crystal  space group  functional  result
Fe4CoAl  P4/mmm  DFT-r2SCAN  bulk resistivity times mean free path along the axis where the product is largest 11.8 ×10⁻¹⁶ Ω m²; transport spin polarization 74 %
AgCu2TeSe  P21/m  DFT-r2SCAN  imaginary dielectric function ε_2 (interband only) at 0.5 eV 28; imaginary dielectric function ε_2 (interband only) at 0.75 eV 13; imaginary dielectric function ε_2 (interband only) at 1 eV 6.0; imaginary dielectric function ε_2 (interband only) at 1.25 eV 4.9; imaginary dielectric function ε_2 (interband only) at 1.5 eV 4.6; imaginary dielectric function ε_2 (interband only) at 2 eV 1.0
BaSrMn2O6  P63/mmc  DFT-HSE06  calculated lowest direct bandgap 3.44 eV
SrAuZn  Pnma  DFT-r2SCAN  Bader partial charge averaged over Sr sites 1.37 e; Bader partial charge averaged over Au sites -1.32 e; Bader partial charge averaged over Zn sites -0.05 e
InSb3  Amm2  r2SCAN+rVV10  wavelength of the reflectance dip 690 nm; reflectivity at the dip 67 %
WMo3  Cmmm  DFT-r2SCAN  imaginary dielectric function ε_2 (interband only) at 0.5 eV 15; imaginary dielectric function ε_2 (interband only) at 0.75 eV 21; imaginary dielectric function ε_2 (interband only) at 1 eV 21; imaginary dielectric function ε_2 (interband only) at 1.25 eV 18; imaginary dielectric function ε_2 (interband only) at 1.5 eV 20; imaginary dielectric function ε_2 (interband only) at 2 eV 30
C14H10Br2CoN2S2  P2/c  r2SCAN+rVV10  nitrogen 2p occupation number per atom 3.6; normalized first moment of the occupied N 2p projected density of states about the VBM -5.65 eV; hydrogen 1s occupation number per atom 0.7; normalized first moment of the occupied H 1s projected density of states about the VBM -6.48 eV; cobalt 3d occupation number per atom 7.3; normalized first moment of the occupied Co 3d projected density of states about the VBM -2.03 eV
Nb6MnSn  Pm-3  DFT-r2SCAN  plasma frequency 2.84 eV; rms electron group velocity at E_F 2.47 ×10⁵ m/s; ρλ 17.4 ×10⁻¹⁶ Ω m²; transport spin polarization 62 %